DFT results

Crystal	Space group	Functional	Energy offset between the first and second valence bands [eV]
(NH4)2MoS4	Pnma	r²SCAN+rVV10	0.00
RbPaTiO5	C2/c	DFT-r2SCAN	0.26